First-principles data

Calculations on P on Si's site next to a vacancy of C in 3C-SiC [F-43m] (3C polytype, charge +2, spin 1/2, about C3v symmetry, nucleus: Si with 3 C at 1.84 to 1.86 Å, 3.27 Å from the atom with the most spin, mean of 3 alike) with HSE06 (remark: the isotropic part lacks core polarization) yield a ²⁹Si isotropic hf coupling (A_xx + A_yy + A_zz)/3 of -37.3 MHz and an anisotropic ²⁹Si hyperfine constant b (A∥ = a + 2b) of -7.91 MHz.

Calculations on substitutional Au adjacent to substitutional Se in diamond cubic silicon (charge +2, spin 1/2, about Cs symmetry, nucleus: Si with 4 Si at 2.35 to 2.36 Å, 3.74 Å from the atom with the most spin) with HSE06 (remark: the isotropic part lacks core polarization) yield a ²⁹Si isotropic hf coupling (A_xx + A_yy + A_zz)/3 of -9.94 MHz and an anisotropic ²⁹Si hyperfine constant b (A∥ = a + 2b) of -3.36 MHz.